Task: estimate the HISS result for interstitial H near the interface of amorphous Al2O3 on SnO(001) (0.0 Å into the SnO from interface 1, bonded to 1 O at charge +1, bonded to 1 Sn at charge -1) (remark: one site in one model; one charge is only metastable; its depth differs with its charge; the same calculation in HSE06 missed its lab check).
Answer: ε(+1/-1) − E$_{VBM}$, SnO 1.30 eV

Q: What does optB88-vdW//rev-vdW-DF2 give for an adsorbed hydrogen atom on a ruthenium (10-15) surface already carrying 1.8 cyclopentadienyl ligands per square nanometer (1.69 nm² cell) (remark: the same calculation in rev-vdW-DF2 missed its lab check on clean surfaces)?
A: The formation energy relative to H$_{2}$(g) is -0.58 eV.